First-principles data

The initial uptake of tricarbonyl(trimethylenemethane)ruthenium after the inhibitor acetic acid (100 Pa; a layer with a one-molecule gap in each cell wherever it stays) on bare Ru(0001) surface against a hydroxylated ZrO2(-111) surface of the monoclinic phase, with 4.5 bridging OH per nm² (precursor at 10 Pa) was studied in transition-state theory on optB88-vdW//r2SCAN+rVV10 (no better than guessing on published processes) (remark: r2SCAN+rVV10 missed its lab check on sticking probabilities; first steps on ideal surfaces, not a film's selectivity; this approach missed its lab check on selectivity; uptake on Ru(0001) is rough; uptake on ZrO2 may be too low), where its lg of the substrate-to-substrate uptake rate ratio, Ru(0001) divided by ZrO2, T = 150 °C equals -9.9, its lg of the substrate-to-substrate uptake rate ratio, Ru(0001) divided by ZrO2, T = 250 °C equals -8.4 and its lg of the substrate-to-substrate uptake rate ratio, Ru(0001) divided by ZrO2, T = 350 °C equals -7.2.